When CoCp2 adsorbed on bare Cu2O(111) (undissociated, 0.81 molecules/nm²) is calculated with r2SCAN+rVV10 (remark: partly dissociated, with a bond stretched by over 18%; a dense layer's value rather than a lone molecule's; the surface is metastable, as it has a lower form), the shortest adsorbate–surface Co–Cu distance is 2.64 Å, the shortest adsorbate–surface C–Cu distance is 2.04 Å, the shortest adsorbate–surface Co–O distance is 1.93 Å, the largest Co-C bond length change, adsorbed minus free molecule is 1.907 Å, the largest Δr(C–C) upon adsorption is -0.067 Å and the largest C-H bond length change, adsorbed minus free molecule is 0.023 Å.